First-principles data

compound & case & theory & remark & (0/-1) transition level above the valence band maximum under -2% biaxial (001) in-plane strain, for the lowest-energy orientation [eV] \\
\hline
GaAs & Si-vacancy pair (Si$_\text{Ga}$–V$_\text{Ga}$), in its lowest form at each charge & HSE & the spin is unsure; it may have changed its form & 0.212 \\